- ordered W0.5Mo0.5PBr (space group #187): PBEsol density of states N(E) averaged over approximately EF ± 0.2 eV 0.788 states/eV per atom
- Ca2FeNbO6 (space group #123): PBE density of states N(E) averaged over approximately EF ± 0.2 eV 0.293 states/eV per atom, spin polarisation in the vicinity of the Fermi level -56.56 %, highest spin magnetic moment among all atomic sites 2.275 Bohr magnetons